| formula | space group | system | theory | result |
|---|---|---|---|---|
| Mo3CrN4 | P-3m1 | - | BLYP | DOS within ~0.4 eV of EF 0.514 states/eV per atom |
| Bi2O6PbTi | R3 | neutral lithium in an interstitial position, 30-atom simulation cell | DFT (PBE) | total magnetic moment per cell 0.999 μB; highest spin moment of any atom 0.117 μB |
| BCu2GaS4 | I-4 | (100) surface, film thickness 10.2 Å | DFT (PBEsol) | surface energy γ 1.1 J/m² |
| STe5Zn6 | Cm | substitutional cadmium on the zinc site (site 6 of 6), 1 of 18 replaced | DFT (PBE) | lattice constant a 15.96 Å; cell length b 4.300 Å; c-axis length 10.24 Å; doped-site bond distance d_avg, averaged over the 4 nearest neighbours 2.825 Å; per-atom volume change ΔV/V0 1.192 % |